Ca8Ta16O31 (space group Cm) by HSE → calculated energy gap including spin-orbit interaction 1.74 eV
Li4Ta7PoO22 (space group P1) by r²SCANh → calculated energy gap including spin-orbit interaction 1.53 eV, ρ 7.41 g cm⁻³, E_hull (compound itself excluded from the hull) 59 meV/atom
NaTl4In5Se10 (space group I4/m) by HSE → calculated energy gap including spin-orbit interaction 1.29 eV
CeIn4Al3(BO3)8 (space group R-3) by HSE → calculated energy gap including spin-orbit interaction 2.88 eV, ρ 4.87 g cm⁻³, E_hull (compound itself excluded from the hull) 67 meV/atom